Computed values

formula & space group & case & theory & result \\
\hline
Rb2TlI3 & Immm & +0.75% biaxial strain in the (001) plane & HSE06 & distance from Tl to its farthest first-shell neighbor 3.691 Å; lattice strain perpendicular to the (001) planes -0.638 % \\
WTlOBr4 & C2/m & +0.8% biaxial strain in the (100) plane & r²SCAN+rVV10 & distance from Tl to its farthest first-shell neighbor 3.399 Å; lattice strain perpendicular to the (100) planes -0.621 % \\
TlCl2Br & Cm & at 1.5 GPa & HSE06+D3 & distance from Tl to its farthest first-shell neighbor 2.712 Å; volume change -9.658 % \\
KSe$_{4}$TeTl & Cm, no. 8 & (001) biaxial strain, ε = +0.8% & r2SCAN & distance from Tl to its farthest first-shell neighbor 3.910 Å; lattice strain perpendicular to the (001) planes -0.616 % \\